First-principles data

SevenNet-0 (machine-learned potential) predicts that WPt₂Ni₂ (C2/m) (remark: doubtful: it relaxed to a cell whose proportions differ from the given one's by over 8%) has an atomic volume of 14 Å3/atom.